Computed values

ordered Hf0.5Zr0.5O2 [Pc, no. 7], titanium-gallium pair (TiHf–GaHf), ordered alloy structure; DFT-HSE06 (remark: some electrons of Ga_Hf–Ti_Hf(-4) may be the host's own; the host may rearrange around Ga_Hf–Ti_Hf(-4)); E_bind (energy cost of separating the pair) for Ga_Hf′′ + Ti_Hf′′ ⇌ (Ga_Hf-Ti_Hf)′′′′: -0.26 eV
cubic Y2O3 [Ia-3, no. 206], fluorine-calcium pair (FO–CaY); DFT-HSE06 (remark: the host may rearrange around Ca_Y(+1)); E_bind (energy cost of separating the pair) for Fermi level at the host's own trapped hole's level: 0.06 eV
monoclinic Ga2O3, calcium-aluminum pair (CaGa–AlGa); DFT-HSE06; E_bind (energy cost of separating the pair) for Al_Ga× + Ca_Ga• ⇌ (Al_Ga-Ca_Ga)•: 0.12 eV; E_bind (energy cost of separating the pair) for Al_Ga× + Ca_Ga× ⇌ (Al_Ga-Ca_Ga)×: 0.10 eV; E_bind (energy cost of separating the pair) for Al_Ga× + Ca_Ga′ ⇌ (Al_Ga-Ca_Ga)′: 0.05 eV
ferroelectric orthorhombic HfO2, zirconium-aluminum pair (ZrHf–AlHf); DFT-r2SCAN (remark: the host may rearrange around Al_Hf(+1)); E_bind (energy cost of separating the pair) for Al_Hf• + Zr_Hf× ⇌ (Al_Hf-Zr_Hf)•: 0.05 eV